Simulation summary

Crystal, Space group, Case, Method, Remark, Result
hexagonal WSnSe4, P-6m2, "point defect Ta_W, 1/4 substitution", MACE-MPA-0 (machine-learned potential), doubtful: it includes the strain energy of another functional's geometry, substitutional energy -0.97 eV
monoclinic ordered Ta1.5Nb0.5O5, Pm, "neutral point defect V_O (site 7 of 10), 28-atom host supercell", HSE06@PBE, -, theoretical maximum bandgap in the neighbourhood of the Fermi energy 3.557 eV; theoretical HOMO-LUMO energy gap ΔEHL 1.367 eV
tetragonal ordered Na0.5K0.5Cl, P4/mmm, "neutral point defect V_Na, 32-atom host supercell, chemical potentials taken from the elemental phases", DFT-PBE, -, formation energy E_f 4.45 eV
monoclinic NaCO2, P21/c, "(001) face, slab thickness = 20.8 Å", DFT (LDA), -, theoretical bandgap energy 0.00 eV